DFT results

crystal, space group, system, functional, remark, substitution energy [eV]
antifluorite GeMg₂, Fm3̄m, "magnesium-site copper, 1 in 32", LDA, doubtful: it includes the strain energy of another functional's geometry, 1.17